Simulation summary

* Rh1 Ti2 [I4/mmm, no. 139], ε = -3% along [001], all other strain components zero: PET-MAD-S 1.6 (machine-learned potential) lowest zone-center optical phonon frequency (negative if imaginary) 197.9 cm⁻¹
* Sn9Si [R3m]: GFN1-xTB (tight binding) lowest zone-center optical phonon frequency (negative if imaginary) 19.84 cm⁻¹
* Ni2 Pt3 [C2/m, no. 12]: r2SCAN lowest zone-center optical phonon frequency (negative if imaginary) 93.55 cm⁻¹
* Sr6ZrO8 [Fm-3m]: rigid-ion Morse (force field) lowest zone-center optical phonon frequency (negative if imaginary) 76.67 cm⁻¹
* C1 N2 O1 Ti4 [P2/m, no. 10]: MACE-MPA-0 (machine-learned potential) lowest zone-center optical phonon frequency (negative if imaginary) 169.8 cm⁻¹
* Al4SiC4 [P63mc], +3% uniaxial strain along [1-100]: HSE06 lowest zone-center optical phonon frequency (negative if imaginary) 84.48 cm⁻¹
* ordered CdS0.25Se0.75 [Pmn2_1, no. 31], external pressure of 3 GPa: r2SCAN lowest zone-center optical phonon frequency (negative if imaginary) 27.49 cm⁻¹
* ordered In0.75Al0.25Sb [Pmm2, no. 25]: PBEsol lowest zone-center optical phonon frequency (negative if imaginary) 36.32 cm⁻¹, Tr(κL)/3 at 300 K 9.298 W m-1 K-1, isotopically pure lattice thermal conductivity κ_pure at 300 K, averaged over x, y and z 9.343 W m-1 K-1
* ScVN2 [R-3m]: HSE06 lowest zone-center optical phonon frequency (negative if imaginary) 213.1 cm⁻¹
* Mo2 Ti2 Zr1 [R-3m, no. 166]: EAM (force field) lowest zone-center optical phonon frequency (negative if imaginary) 141.7 cm⁻¹
* CdZn5S4Se2 [P3m1]: r2SCAN lowest zone-center optical phonon frequency (negative if imaginary) 31.41 cm⁻¹, orientationally averaged electronic relative permittivity εr,∞ 5.765, zero-frequency electronic refractive index (directional average) 2.401
* Mo3 N1 [P-6m2, no. 187]: PBEsol lowest zone-center optical phonon frequency (negative if imaginary) 49.65 cm⁻¹